DFT results

Formula; Symmetry; System; Method; Remark; Result
Si3N4; P63/m; β-Si3N4-type structure, in tension along [2-1-13], other stresses relaxed; r2SCAN; on a k-mesh that may miss the band edges; "calculated bandgap under a tensile strain of 12.5% 4.00 eV; calculated bandgap under a tensile strain of 15% 3.66 eV; calculated bandgap under a tensile strain of 17.5% 3.36 eV; calculated bandgap under a tensile strain of 19.2% 3.14 eV; calculated bandgap under a tensile strain of 20% 2.97 eV"
(111) twin boundary in monoclinic HfO₂; -; -; HSE06; "from thin grains and few k-points, so it can be tenths of an eV off; the two grains' band edges are offset, which narrows the gap"; "calculated energy gap 5.39 eV; highest occupied level relative to the bulk valence band maximum 0.21 eV; lowest empty level relative to the bulk CBM 0.13 eV"